Calculated properties

| Crystal | Symmetry | Case | experiment | Method | Remark | Result |
|---|---|---|---|---|---|---|
| cubic SrF2 | - | - | bulk modulus = 70.6 GPa (260 K, from single-crystal elastic constants) | AFQMC | - | bulk elastic modulus 72 GPa |
| CaSnO3 | Cmcm | - | - | HSE | - | CBM effective mass 0.34 m_e |
| Y2NiRh | Pmma | 1 + 1 superlattice | - | r²SCAN | - | average volume per atom 21.6 Å³ per atom |
| tetragonal Ir2LaAsSi | No. 107 | - | - | MACE-MPA-0 (machine-learned potential) | - | average volume per atom 18.3 Å³ per atom |
| ScInN2 | P-4m2 | 1 + 1 superlattice | - | r²SCAN | - | bulk elastic modulus 143 GPa |
| monoclinic GaAlRb2S4 | No. 5 | 1 + 1 superlattice | - | HSEsol | - | computed energy band gap 3.98 eV |
| monoclinic NiCo4Ir | No. 5 | - | - | PET-OMat-S (machine-learned potential) | - | G_VRH 97.71 GPa; Young's modulus (Voigt–Reuss–Hill average) 243.5 GPa; Poisson's ratio (Voigt–Reuss–Hill average) 0.246; v_L (polycrystal) 4.992 km s⁻¹; transverse sound velocity v_t of the polycrystalline aggregate 2.897 km s⁻¹; θ_D^el 423.2 K |
| orthorhombic In2S | No. 63 | - | - | GGA-PBEsol | - | electronic density of states near the Fermi level (within about 0.4 eV) 0.268 states/eV per atom |
| Hg2ZnCdS4 | Pm | 2 + 2 superlattice | - | AM05 | - | computed energy band gap 0.52 eV |
| tetragonal PtFr2H2 | No. 139 | - | - | HSE | - | lattice parameter a 4.546 Å; c 13.76 Å; mass density 7.511 g/cc; mean distance to the closest neighbouring atom 2.290 Å; mean nearest-neighbour (NN) distance of francium for a coordination number of 5 3.245 Å |
| Ga2AlBP3Sb | P3m1 | 1 + 1 superlattice | - | GGA-PBEsol | - | electronic density of states near the Fermi level (within about 0.4 eV) 0.161 states/eV per atom |
| SnGeSe4 | P2221 | 2 + 2 superlattice | - | r²SCAN | - | median energy of optical transitions 4.942 eV |
| C15 Co2Ti | No. 227 | - | - | HSE | doubtful: it includes the strain energy of another functional's geometry | ΔH_f 0.27 eV per atom |
| tetragonal Ni2PtCoIr4 | No. 115 | 1 + 1 superlattice | - | HSE12s+SOC | - | electronic density of states near the Fermi level (within about 0.4 eV) 0.593 states/eV per atom |
| tetragonal Mg2GeSiN4 | No. 82 | - | - | HSE06+BSE | - | BSE refractive index at 589 nm 2.263 |
| monoclinic NiIrCr | No. 11 | - | - | LDA | - | computed energy band gap 0.00 eV |
| hexagonal RuHfSi | No. 187 | - | - | RPA@r²SCAN | - | ΔH_f -0.64 eV per atom |
| tetragonal Zn2Ru2Y4BC | No. 123 | 1 + 1 superlattice | - | PBEsol+DMFT | - | maximum long-time d-shell magnetic moment in the paramagnetic phase 0.080 μB; largest instantaneous d-shell magnetic moment 1.513 μB; quasiparticle mass enhancement 1.040 |
| MoWCr2Ni2 | Pmma | 2 + 2 superlattice | - | AM05 | - | electronic density of states near the Fermi level (within about 0.4 eV) 1.131 states/eV per atom |
| triclinic ordered NiZr0.5Ti0.5 | No. 2 | 4 + 4 superlattice | - | optB88-vdW | - | electronic density of states near the Fermi level (within about 0.4 eV) 0.833 states/eV per atom |
| orthorhombic RuTa3 | No. 63 | - | - | GGA-PBEsol | - | ΔH_f -0.23 eV per atom |
| orthorhombic SnCoCuAg | No. 47 | - | - | LDA | - | electronic density of states near the Fermi level (within about 0.4 eV) 0.727 states/eV per atom |
| trigonal Al3CuTiSc | No. 156 | 1 + 1 superlattice | - | LDA | doubtful: it includes the strain energy of another functional's geometry | ΔH_f -0.38 eV per atom |
| monoclinic CuScCaSe3 | No. 11 | - | - | HSE | - | ΔH_f -1.64 eV per atom |
| orthorhombic HgAuCsTeSe | No. 51 | 2 + 2 superlattice | - | r²SCAN | - | CBM effective mass 0.50 m_e |
| 2H delafossite GaCuO2 | - | - | - | GGA-PBEsol | doubtful | reciprocal of the direction-averaged inverse hole effective mass 3.427 m_e |
| orthorhombic Ni2Rh4WTa | No. 38 | 3 + 3 superlattice | - | HSE | - | average volume per atom 13.4 Å³ per atom |
| Sc2Ti2GaGe | P4mm | 1 + 1 superlattice | - | AM05 | - | electronic density of states near the Fermi level (within about 0.4 eV) 1.063 states/eV per atom |
| tetragonal CuDyOTe | No. 129 | - | - | r²SCAN-L | - | magnetization M 1.21 μB per atom |
| orthorhombic NiCuNb | No. 28 | 2 + 2 superlattice | - | TM | doubtful: it includes the strain energy of another functional's geometry | ΔH_f -0.04 eV per atom |
| tetragonal Cu6PtNi | No. 107 | 1 + 1 superlattice | - | v2-sregTM | - | electronic density of states near the Fermi level (within about 0.4 eV) 0.410 states/eV per atom |
| Sc2Rh4Ni2BC | P4/mmm | 1 + 1 superlattice | - | SevenNet-0 (machine-learned potential) | - | bulk elastic modulus 184 GPa |